First-principles data

Crystal, Symmetry, System, Functional, ΔE_sub [eV]
Sn2S3Se, "P3m1, trigonal", "point defect As_S (site 4 of 6), 1 in 18", MACE-MPA-0+D3(BJ) (machine-learned potential), 1.7